First-principles data

formula, symmetry, case, method, result
Ti3TaTl2C2, P3m1, -, PET-MAD-S 1.6 (machine-learned potential), formation energy per atom -0.6 eV per atom
MnSrP, "P4/nmm, No. 129", at 4.5 GPa, GGA-PBEsol, lattice parameter a 3.702 Å; lattice parameter c 8.577 Å; ρ_calc 4.902 g/cm3; mean nearest-neighbor separation 2.499 Å; minimum distance from Sr to its nearest neighbors 2.983 Å; largest Sr–ligand distance in the first coordination shell 3.292 Å